Calculated properties

InGa3O6 (R-3), R-3 order with 12% unlike pairs
functional: SevenNet-l3i5 (machine-learned potential)
total energy with respect to the R3-ordered phase: 2.492 meV/atom